DFT results

Rh2ScSi2 (space group I4/mmm) was studied in r2SCAN meta-GGA, where its principal component of the electric field gradient at the scandium site equals -1.20 ×10²¹ V/m², its Sc quadrupolar asymmetry parameter η_Q equals 0.00, its magnitude of e²qQ/h at the Sc site equals 6.37 MHz, its highest pure quadrupole resonance frequency of scandium equals 1.36 MHz, its principal component of the electric field gradient at the rhodium site equals 0.69 ×10²¹ V/m² and its Rh quadrupolar asymmetry parameter η_Q equals 0.00.
Within r2SCAN meta-GGA, CaGe2O5 (space group Pbam) is found to have a principal component of the electric field gradient at the calcium site of -2.06 ×10²¹ V/m², a Ca quadrupolar asymmetry parameter η_Q of 0.65, a magnitude of e²qQ/h at the Ca site of 2.03 MHz and a highest pure quadrupole resonance frequency of calcium of 0.416 MHz.
Within r2SCAN+rVV10, Ba2LaTe3 (space group P-3m1) is found to have a principal component of the electric field gradient at the barium site of -1.57 ×10²¹ V/m², a Ba quadrupolar asymmetry parameter η_Q of 0.00, a magnitude of e²qQ/h at the Ba site of 8.94 MHz, a highest pure quadrupole resonance frequency of barium of 4.47 MHz, a principal component of the electric field gradient at the lanthanum site of 1.05 ×10²¹ V/m² and a La quadrupolar asymmetry parameter η_Q of 0.00.
Within r2SCAN+rVV10, RbLiBaCl4 (space group P21/m) is found to have a principal component of the electric field gradient at the rubidium site of -3.94 ×10²¹ V/m², a Rb quadrupolar asymmetry parameter η_Q of 0.57, a magnitude of e²qQ/h at the Rb site of 12.7 MHz, a highest pure quadrupole resonance frequency of rubidium of 6.68 MHz, a principal component of the electric field gradient at the lithium site of -0.039 ×10²¹ V/m² and a Li quadrupolar asymmetry parameter η_Q of 0.65.
Mn(NH2)2F2 (space group C2/m) was studied in r2SCAN+rVV10, where its principal component of the electric field gradient at the manganese site equals 3.65 ×10²¹ V/m², its Mn quadrupolar asymmetry parameter η_Q equals 0.08, its magnitude of e²qQ/h at the Mn site equals 29.1 MHz, its highest pure quadrupole resonance frequency of manganese equals 8.72 MHz, its principal component of the electric field gradient at the nitrogen site equals -2.54 ×10²¹ V/m² and its N quadrupolar asymmetry parameter η_Q equals 0.81.
Within r2SCAN meta-GGA, Cr3Si-type PtTa3 is found to have a principal component of the electric field gradient at the tantalum site of 10.1 ×10²¹ V/m², a Ta quadrupolar asymmetry parameter η_Q of 0.00, a magnitude of e²qQ/h at the Ta site of 775 MHz, a highest pure quadrupole resonance frequency of tantalum of 166 MHz and a principal component of the electric field gradient at the platinum site of 0.00 ×10²¹ V/m².
Within r2SCAN+rVV10, C11H9CdN7O4 (space group P-1) is found to have a principal component of the electric field gradient at the cadmium site of -5.02 ×10²¹ V/m² and a Cd quadrupolar asymmetry parameter η_Q of 0.70.
Within r2SCAN+rVV10, Ag2AsPS4 (space group P1) is found to have a principal component of the electric field gradient at the arsenic site of -19.2 ×10²¹ V/m², an As quadrupolar asymmetry parameter η_Q of 0.27, a magnitude of e²qQ/h at the As site of 145 MHz, a highest pure quadrupole resonance frequency of arsenic of 73.2 MHz, a principal component of the electric field gradient at the phosphorus site of -10.9 ×10²¹ V/m² and a P quadrupolar asymmetry parameter η_Q of 0.21.
Within r2SCAN meta-GGA, Ru2SbY5 (space group I4/mcm) is found to have a principal component of the electric field gradient at the ruthenium site of -6.40 ×10²¹ V/m², a Ru quadrupolar asymmetry parameter η_Q of 0.62, a magnitude of e²qQ/h at the Ru site of 71.2 MHz, a highest pure quadrupole resonance frequency of ruthenium of 20.0 MHz, a principal component of the electric field gradient at the antimony site of -0.25 ×10²¹ V/m² and a Sb quadrupolar asymmetry parameter η_Q of 0.00.
Within r2SCAN meta-GGA, Ag2PdY (space group I4/mmm) is found to have a principal component of the electric field gradient at the yttrium site of 1.04 ×10²¹ V/m², an Y quadrupolar asymmetry parameter η_Q of 0.00, a principal component of the electric field gradient at the palladium site of -14.5 ×10²¹ V/m², a Pd quadrupolar asymmetry parameter η_Q of 0.00, a magnitude of e²qQ/h at the Pd site of 232 MHz and a highest pure quadrupole resonance frequency of palladium of 69.6 MHz.
Within r2SCAN meta-GGA, AgCaGe2Zn (space group I-4m2) is found to have a principal component of the electric field gradient at the calcium site of 0.62 ×10²¹ V/m², a Ca quadrupolar asymmetry parameter η_Q of 0.00, a magnitude of e²qQ/h at the Ca site of 0.607 MHz, a highest pure quadrupole resonance frequency of calcium of 0.130 MHz, a principal component of the electric field gradient at the silver site of -4.21 ×10²¹ V/m² and an Ag quadrupolar asymmetry parameter η_Q of 0.00.
Within r2SCAN+rVV10, Ba2CuNRu (space group P4/mmm) is found to have a principal component of the electric field gradient at the nitrogen site of -5.71 ×10²¹ V/m², a N quadrupolar asymmetry parameter η_Q of 0.00, a magnitude of e²qQ/h at the N site of 2.82 MHz and a highest pure quadrupole resonance frequency of nitrogen of 2.12 MHz.
Within r2SCAN meta-GGA, Ag2AsScSe4 (space group Imma) is found to have a principal component of the electric field gradient at the scandium site of -0.78 ×10²¹ V/m², a Sc quadrupolar asymmetry parameter η_Q of 0.56, a magnitude of e²qQ/h at the Sc site of 4.16 MHz, a highest pure quadrupole resonance frequency of scandium of 0.862 MHz, a principal component of the electric field gradient at the arsenic site of 1.90 ×10²¹ V/m² and an As quadrupolar asymmetry parameter η_Q of 0.88.
Au2Ba2In3 (space group C2/m) was studied in r2SCAN meta-GGA, where its principal component of the electric field gradient at the barium site equals -11.8 ×10²¹ V/m², its Ba quadrupolar asymmetry parameter η_Q equals 0.83, its magnitude of e²qQ/h at the Ba site equals 67.4 MHz and its highest pure quadrupole resonance frequency of barium equals 37.4 MHz.
Within r2SCAN meta-GGA, Y2Ni2Si (space group C2/c) is found to have a principal component of the electric field gradient at the silicon site of -0.78 ×10²¹ V/m² and a Si quadrupolar asymmetry parameter η_Q of 0.39.
Within r2SCAN meta-GGA, AsLaPRh2 (space group P4/nmm) is found to have a principal component of the electric field gradient at the lanthanum site of -3.36 ×10²¹ V/m², a La quadrupolar asymmetry parameter η_Q of 0.00, a magnitude of e²qQ/h at the La site of 16.7 MHz, a highest pure quadrupole resonance frequency of lanthanum of 3.59 MHz, a principal component of the electric field gradient at the arsenic site of -0.47 ×10²¹ V/m² and an As quadrupolar asymmetry parameter η_Q of 0.00.
Within r2SCAN meta-GGA, BaGe2Ir3 (space group P6/mmm) is found to have a principal component of the electric field gradient at the barium site of 12.7 ×10²¹ V/m², a Ba quadrupolar asymmetry parameter η_Q of 0.00, a magnitude of e²qQ/h at the Ba site of 72.5 MHz, a highest pure quadrupole resonance frequency of barium of 36.3 MHz, a principal component of the electric field gradient at the germanium site of -6.27 ×10²¹ V/m² and a Ge quadrupolar asymmetry parameter η_Q of 0.00.
Within r2SCAN meta-GGA, Sc3BS6 (space group Cmc21) is found to have a principal component of the electric field gradient at the boron site of 0.141 ×10²¹ V/m², a B quadrupolar asymmetry parameter η_Q of 0.16, a magnitude of e²qQ/h at the B site of 0.138 MHz and a highest pure quadrupole resonance frequency of boron of 0.069 MHz.
Ac2Cs3O6Y (space group C2/m) was studied in r2SCAN meta-GGA, where its principal component of the electric field gradient at the yttrium site equals 6.90 ×10²¹ V/m², its Y quadrupolar asymmetry parameter η_Q equals 0.06, its principal component of the electric field gradient at the actinium site equals 52.4 ×10²¹ V/m² and its Ac quadrupolar asymmetry parameter η_Q equals 0.02.
Mg2YZn (space group Cmcm) was studied in r2SCAN meta-GGA, where its principal component of the electric field gradient at the zinc site equals -3.63 ×10²¹ V/m², its Zn quadrupolar asymmetry parameter η_Q equals 0.08, its magnitude of e²qQ/h at the Zn site equals 10.7 MHz and its highest pure quadrupole resonance frequency of zinc equals 3.21 MHz.
Within r2SCAN meta-GGA, AgAuLa2 (space group Pmn21) is found to have a principal component of the electric field gradient at the silver site of -7.80 ×10²¹ V/m² and an Ag quadrupolar asymmetry parameter η_Q of 0.64.
AcTiAsO2 (space group Cmcm) was studied in r2SCAN meta-GGA, where its principal component of the electric field gradient at the arsenic site equals -17.9 ×10²¹ V/m², its As quadrupolar asymmetry parameter η_Q equals 0.17, its magnitude of e²qQ/h at the As site equals 135 MHz, its highest pure quadrupole resonance frequency of arsenic equals 67.8 MHz, its principal component of the electric field gradient at the oxygen site equals -1.01 ×10²¹ V/m² and its O quadrupolar asymmetry parameter η_Q equals 0.45.
Within r2SCAN meta-GGA, BaRu2BP (space group I4mm) is found to have a principal component of the electric field gradient at the barium site of -18.5 ×10²¹ V/m², a Ba quadrupolar asymmetry parameter η_Q of 0.00, a magnitude of e²qQ/h at the Ba site of 106 MHz, a highest pure quadrupole resonance frequency of barium of 52.8 MHz, a principal component of the electric field gradient at the ruthenium site of 12.4 ×10²¹ V/m² and a Ru quadrupolar asymmetry parameter η_Q of 0.17.
FeMnTa (space group Imma) was studied in r2SCAN meta-GGA, where its principal component of the electric field gradient at the tantalum site equals 0.99 ×10²¹ V/m², its Ta quadrupolar asymmetry parameter η_Q equals 0.14, its magnitude of e²qQ/h at the Ta site equals 75.8 MHz, its highest pure quadrupole resonance frequency of tantalum equals 16.2 MHz, its principal component of the electric field gradient at the manganese site equals -3.40 ×10²¹ V/m² and its Mn quadrupolar asymmetry parameter η_Q equals 0.03.